WCrSi4 (space group Cmmm) / PBEsol (remark: doubtful) / density of states within about 0.2 eV of the Fermi level: 0.119 states/eV per atom
tetragonal tungsten silicide (space group I4/mmm), (110)-oriented surface, 11.3 Å thick film / PBE / density of states within about 0.2 eV of the Fermi level: 0.459 states/eV per atom